Simulation summary

harmonic transition-state theory on rev-vdW-DF2 run on reaction N₂O* → N₂* + O* on Ru(0001) precovered with 0.6 p-cymene per nm², 1.59 nm² cell, cymene: p-cymene (remark: this method missed its lab check on clean surfaces' barriers; any barrier to entering the layer is left out) finished: log10 of the unblocked reaction probability per gas-surface encounter at 300 °C (no blocking by the layer) = 0.0
ωB97M-V/SMD//B3LYP-D4 with 12 explicit outer waters run on aqueous-phase reaction [Mn(C₂H₇NO)(H₂O)₄]²⁺ + C₂H₇NO → [Mn(C₂H₇NO)₂(H₂O)₂]²⁺ + 2 H₂O, ligand, in any protonation state: ethanolamine (remark: this method missed its lab check; the method's mean absolute error on like measurements is 2.5 log units; a structure keeps a stray imaginary mode) finished: log10 K_assoc at T = 25 °C = 3.4, Δ_rG° at 25 °C = -19.6 kJ/mol
r2SCAN meta-GGA run on Ga₂O₃ in the amorphous phase, Ga atom (bonded to 4 O; 3.84 Å from the defect) at an O vacancy with one H 2.5 Å away (charge -1; as H on metal; the missing O was bonded to 3 Ga; the metals nearest to the vacant site are Ga at 1.1 Å, Ga at 1.6 Å, Ga at 2.5 Å, Ga at 3.1 Å and Ga at 3.4 Å) (remark: such values missed their lab check; a learned potential made the glass; metals trap two of the electrons) finished: ⁷¹Ga quadrupole coupling C_Q (eQV_zz/h) = -11.7 MHz, asymmetry η_Q of the quadrupole coupling tensor = 0.85
r²SCAN on HSE06 geometries run on zircon-type HfO₄Si, point defect Bi_Hf, charge 0, spin 1/2, about D2d symmetry, nucleus: O with 1 Si at 1.63 Å, 1 Hf at 2.12 Å and 1 Bi at 2.35 Å, 2.35 Å from the atom with the most spin, mean of 4 alike (remark: in a test radical the isotropic part was over 25% off the all-electron value) finished: ¹⁷O Fermi contact term = -15.4 MHz, A_dip(¹⁷O) (A∥ = A_iso + 2A_dip) = -10.5 MHz
HSE06 on r²SCAN geometries run on Fd-3m diamond doped to a level of 2.8×10²¹/cm³ by replacing 1.56% of its C with Bi, periodic neutral impurities, r2SCAN lattice of the undoped host, spin-orbit coupling neglected (remark: not checked against measurements) finished: E_F − E_CBM of the pure host at equal electron concentration with a homogeneous compensating background charge = 0.442 eV
r2SCAN meta-GGA run on A-type La₂O₃, Si_La–N_O center, charge +2, at a 4-fold site of O, C1 symmetry, local vibrational mode: the 4th highest of 5 (remark: its lab check passed, but had no case like this) finished: harmonic wavenumber = 770 cm⁻¹, harmonic frequency with the defect's ²⁸Si replaced by ³⁰Si = 761 cm⁻¹, harmonic vibrational frequency with the defect's ¹⁴N replaced by ¹⁵N = 769 cm⁻¹, harmonic LVM frequency with one ¹⁶O located 1.66 Å from the defect Si replaced by ¹⁸O = 753 cm⁻¹
HSE06 ΔSCF on r²SCAN+rVV10 geometries run on a-Si₃N₄ with 4.3 F/nm² and 4.3 NH/nm², C atom (bonded to 3 H and Al; one of 3 alike) of intact adsorbed AlMe3, coverage 0.86 × 10¹⁴ cm⁻² (remark: not checked against measurements; one small patch, and a learned potential made the glass; the surface is metastable, as it has a lower form) finished: ΔE_B(C 1s) relative to gaseous Me3Al (reference C bound to 3 H and Al) = -1.96 eV
transition-state theory on r²SCAN+rVV10 run on normal-density SiO₂ continuous random network generated by bond switching, one HF molecule (remark: not checked against measurements; the glass is a bond-switching model; may hold only below about 10^3 Pa; uncertain by an order of magnitude or more; a real film may be far more permeable) finished: log10 of the permeation coefficient in mol/(m·s·Pa) (low-pressure limit, 25 °C, median of 5 cells) = -14.4
DD-r²SCAN run on rock-salt MgO, N_O–N_O center, lowest-energy structure taken separately for each charge (remark: the supercell may bias an open shell's anisotropy; not checked against measurements) finished: min eig(P_ij), elastic dipole tensor, q = -1, E_F − E_VBM = 0 (positive for expansion) = 2.8 eV, elastic dipole tensor, middle principal component, q = -1, E_F at VBM, positive if the defect expands the lattice = 9.3 eV, largest principal value of the elastic dipole tensor in charge state -1 with the Fermi level at the VBM (positive for lattice expansion) = 12.0 eV
r2SCAN meta-GGA run on a-GaZnO (Ga:Zn = 1:1), O atom (bonded to 2 Ga and 1 Zn; 2.94 Å from the defect) at interstitial H (charge -1; as H on metal; nearest metals Ga at 1.6 Å, Zn at 2.1 Å, Ga at 2.9 Å, Zn at 3.0 Å and Zn at 3.3 Å) (remark: such values missed their lab check; a learned potential made the glass; usually not the lowest form at this charge) finished: ¹⁷O QCC (C_Q) = 5.72 MHz, asymmetry η_Q of the quadrupole coupling tensor = 0.57
RPBE at r²SCAN's lattice run on cubic Y2O3 in Ia-3, Al on Y's site next to interstitial O, charge -2, C1 symmetry, local vibrational mode: the 2nd highest of 5, mainly a stretch of O-Al (remark: its lab check passed, but had no case like this) finished: harmonic wavenumber = 696 cm⁻¹
DFT (PBEsol) run on wurtzite-phase ZnO(101̄0), clean, band of the antisymmetric Zn-O stretch of O bonded to Mo and three Zn (the lower in wavenumber of 2 such; one mode per cell) at the reacting site after the step MoO2Cl2 → MoO2Cl* + Cl*, slab model with a cell area of 1.3 nm² (remark: such values missed their lab check in r2SCAN+rVV10; the product may have lower forms; less sure, as it couples to atoms that were held) finished: harmonic wavenumber = 420 cm⁻¹
r²SCAN with HSE06 band edges run on C-type O₃Sc₂, point defect Ptᵢ (remark: a lower state may be missing; the guest may have taken a host atom's site; spin-orbit coupling matters here, and is left out; less sure for a partly filled d or f shell; the host's gap may be too narrow) finished: trap level E_t − E_v (0/2-) = 4.43 eV, trap depth E_c − E_t (0/2-) = 1.26 eV
HSE06-D3(BJ)//r²SCAN+rVV10 run on (101̄4) surface of MgCl₂, reaction Mg(CH3COO)2* → Mg vacancy + Mg(CH3COO)2(g) at a top Mg atom (originally bonded to 5 Cl), in-plane supercell area: 1.56 nm2 (remark: not checked against measurements) finished: desorption energy of the volatile etch product = 3.25 eV
HSE06 hybrid DFT run on V_O near the a-ZrO₂/a-Al₂O₃ interface, distance to interface 1 = 0.6 Å, in a-ZrO₂, Zr coordination number 3 (remark: one site in one model; not converged with the cell's size; this method missed its lab check) finished: E_t − E_v (+1/0), a-ZrO₂ = 4.02 eV, trap level (+1/0) below E_C of a-ZrO₂ = 1.04 eV, E_t − E_v (+1/0), a-Al₂O₃ = 4.07 eV, trap level (+1/0) below E_C of a-Al₂O₃ = 1.37 eV
DFT (PBEsol) run on hydroxylated α-Al₂O₃(0001) surface with 15.3 bridging OH groups per nm², band of the O-H stretch of hydrogen-bonded OH bonded to two Al and Ru (one mode per cell) at the reacting site after the step Ru(chd)(CO)3 → Ru(chd)(CO)2* + CO (chd = 1,3-cyclohexadiene), slab model with a cell area of 1.4 nm² (remark: not checked against measurements; the product may have lower forms) finished: surface-normal component of the infrared intensity per cell = 20 km/mol
harmonic transition-state theory on rev-vdW-DF2 run on elementary step cyclo[CH(O)CHCHCH₂CHCH]* + O* -> cyclo[CH(O)CHCHCHCHCH]* + OH* on the Ir(100) surface (remark: this method missed its lab check on barriers) finished: log10 k_fwd (s⁻¹ per site, unit coverages) at 200 °C = 4.0, log10 k_fwd (s⁻¹ per site, unit coverages) at 300 °C = 5.7, log10 k_fwd (s⁻¹ per site, unit coverages) at 400 °C = 6.8, log10 of the reverse rate constant in s⁻¹ at 300 °C, per site at unit coverages = 1.4
r²SCAN on r²SCAN+rVV10 geometries run on adsorbate-free Cu (111) facet, surface Cu atom (bonded to 9 Cu, and to O of the adsorbate; 0.1 Å above the adsorbate-free surface's top heavy atom; one of 3 alike) beside the adsorbed product of the step MoO2Cl2 → MoOCl2* + O*, coverage 1.14 × 10¹⁴ cm⁻² (remark: not fully relaxed in its magnetic state; the product may have lower forms) finished: net Bader charge of the copper atom in the ground state = 0.26 e, Bader charge on Cu in the core-hole state, including the charge of the hole = 0.73 e, peak-to-peak variation of the initial-state copper 2p3/2 shift among like atoms = 0.10 eV
r²SCAN on PBEsol geometries run on NiSi in Pnma, #62, Mg randomly substituted for Si, 24% of Si sites, equivalent to 12.0 per 100 total lattice sites (remark: a cell changed shape, which a film might not allow) finished: approximate relative contribution of nickel to the PDOS at E_F = 85 %, approximate relative contribution of silicon to the PDOS at E_F = 13 %, approximate relative contribution of magnesium to the PDOS at E_F = 2 %
r²SCAN-D4/SMD//B3LYP-D4 with 12 explicit outer waters run on the aqueous half-reaction [WOF2(OH)2]⁻ + H2O + e⁻ ⇌ [WF2(OH)4]²⁻ (remark: the method's mean absolute error on like measurements is 0.30 V) finished: standard potential E° vs. SHE = -1.38 V
r²SCAN+rVV10 run on MFM capacitor of wurtzite-structure Al₀.₆₇Sc₀.₃₃N (0001) on Pt(111) and under Pd(111), with the electrodes shorted, 8 cation planes thick, ordered alloy with zigzag chains of the rarer cation, fcc Pt and fcc Pd strained to fit the film, abrupt single-domain model, polarized away from the top interface, at the interface that the polarization points away from (remark: not checked against measurements) finished: distance between the film's outermost cation plane and the first electrode plane = 2.54 Å, electrode rumpling (first atomic layer) = 0.37 Å, electrode Bader charge (half nearest the interface) = 0.88 e/nm², mean QTAIM charge of the outermost N atoms in the film = -1.85 e, maximum vertical offset Δz of the film's N from its outermost cations (positive toward the electrode) = 0.52 Å
rev-vdW-DF2 run on CHCHCH* dissociation to C₂H₂* + CH* on Ni₂Al₃(101̄1)-Al (remark: not checked against measurements) finished: energy of reaction with all species adsorbed separately = -0.68 eV
r²SCAN+rVV10 run on otherwise clean AlN(11-20), reaction H2O(g) + Cl* → OH* + HCl(g) (exchange with a surface group; the molecule's H atom bonds to the surface group's Cl atom, and the rest of the molecule stays on the surface) at a surface Al atom, a neighbouring N bears H, 1.07 nm² cell finished: ΔE_ZPE for reactant adsorption before reaction = 0.11 eV, vibrational zero-point energy of the separated products relative to the separated reactants = -0.06 eV
HSE06 ΔSCF on r²SCAN geometries run on CaF2 in Fm-3m, La on Ca's site next to Na on Ca's site, charge 0, atom: Na with 8 F at 2.35 to 2.51 Å, part of the defect (remark: such values missed their lab check, which had only other elements) finished: Na 1s core-level shift with respect to Na_Ca in the -1 charge state = 0.55 eV
binary-encounter-Bethe (BEB) theory on Hartree-Fock orbitals with an ωB97M-V threshold run on gaseous GaI3, name: gallium triiodide (remark: this method missed its lab check) finished: maximum total electron ionization cross section σ_max = 17.7 Å²
HSE06 on r²SCAN geometries run on amorphous indium gallium zinc oxide with an atomic ratio of In:Ga:Zn = 1:4:1, In atom (neighbours O at 2.07, 2.09, 2.16, 2.20 and 2.38 Å; nearest metal Ga at 3.03 Å; 4.32 Å from the defect) at an O vacancy holding one H (charge 0; as H on metal; the missing O was bonded to 1 In and 2 Ga; nearest metals Ga at 1.7 Å, Ga at 2.1 Å, In at 3.0 Å, Ga at 3.2 Å and Ga at 3.3 Å) (remark: not checked against measurements; a learned potential made the glass; it may ionize in a larger cell; this method's Ga and In couplings were 30 to 70% too small in two measured radicals; the isotropic part lacks core polarization; this form is never the stable one in HSE06) finished: isotropic hyperfine constant A_iso of ¹¹⁵In = 99.0 MHz, principal value of A(¹¹⁵In) with the smallest magnitude = 96.0 MHz, intermediate-magnitude principal value of the ¹¹⁵In hyperfine tensor = 98.0 MHz, largest-magnitude principal value of the ¹¹⁵In hyperfine tensor = 103 MHz
r²SCAN on HSE06 geometries run on monoclinic HfO₂, point defect Pd_Hf, charge +1, spin 1/2, about C1 symmetry, nucleus: O with 1 Pd at 1.97 Å and 3 Hf at 2.16 to 2.30 Å, 3.97 Å from the atom with the most spin finished: ¹⁷O quadrupole coupling constant = -6.83 MHz, Voronoi spin population of the atom = 0.001 electrons
r2SCAN meta-GGA run on Ge vacancy with added H near the interface of pseudomorphic Si0.5Ge0.5 on Si(001), distance from interface 1 into the Si₀.₅Ge₀.₅: 3.5 Å (remark: one site in one model; a nearby site is lower; a lower state of another sort isn't counted; not checked against measurements) finished: hydrogen binding energy (positive when bound, relative to the free atom) for a charge-conserving reaction at q = 0 = 2.86 eV, energy gain upon attaching an isolated hydrogen atom with the electron chemical potential at the VBM of Si₀.₅Ge₀.₅ = 2.86 eV
r²SCAN on r²SCAN+rVV10 geometries run on bare Ta(110), surface Ta atom (bonded to 10 Ta, and to 2 Cl and Mo of the adsorbate; 0.2 Å above the adsorbate-free surface's top heavy atom; one of 2 alike) beside reacted MoCl5 (split into Mo (on Ta) and 5 × Cl (on Ta)), coverage 0.81 per nm² (remark: other products may be lower) finished: net Bader charge of the tantalum atom in the ground state = 0.48 e, Bader charge on Ta in the core-hole state, including the charge of the hole = -0.24 e
r²SCAN+rVV10 run on clean (110) facet of GaAs, etch step PF3(g) → F (on 1 Ga) + PF2 (on 1 As) (PF3 breaking its P-F bond), lateral cell size: 1.35 nm² finished: difference in outward supercell dipole between the transition state and the starting surface (TS minus surface) = -0.23 e Å, dipole change Δμ per cell along the outward surface normal (adsorbed-product state minus starting surface) = -0.11 e Å
r²SCAN+rVV10 run on otherwise H-terminated Si(001)-2×1, band of the bend of GeH bonded to Ge and two Si (2 modes per cell) at the reacting site before the step Br* + H* → HBr(g) (at the two atoms of one dimer (Ge-Br and Ge-H)), slab model with a cell area of 2.4 nm² finished: min. harmonic freq. in the band = 544 cm⁻¹, position of the band's highest-lying mode in the harmonic approximation = 570 cm⁻¹
HSE06 on r²SCAN+rVV10 geometries run on Pca2₁ Hf₀.₅Zr₀.₅O₂ with Al on 3.12% and P on 3.12% of the cation sites, zero stress, single Hf₁₅Zr₁₅AlPO₆₄ SQS cell, homogeneous polarization switching with polar and spacer layers interchanged (remark: not checked against measurements; the band's highest image may be no saddle; may be too low, as this method's own top may lie elsewhere; another path to the same state is lower) finished: barrier height for polarization switching = 31.9 meV per formula unit